DFT results

compound & symmetry & case & theory & remark & top optical phonon [cm-1] \\
\hline
Zr2TaRu6Al3 & Cmmm & - & PBEsol & without LO-TO splitting & 359 \\
CsSnTeS2 & P1 & - & PBEsol & without LO-TO splitting & 439 \\
WAl3 & P4/mmm & - & PBEsol & without LO-TO splitting & 337 \\
Be2SeTe & I-42d & +1.5% biaxial strain in the (100) plane & PBEsol & without LO-TO splitting & 562 \\
Rb2HfIBr5 & I4mm & strained +2.25% in shear between [110] and [001] & PBEsol & without LO-TO splitting & 198 \\
ZrOsSi & P-62m & - & SevenNet-l3i5 (machine-learned potential) & without LO-TO splitting & 347 \\
FeCu2Sn4 & I4/mmm & - & r²SCAN & without LO-TO splitting & 179 \\
V3SnN & Pm-3m & - & HSE06 & without LO-TO splitting & 648 \\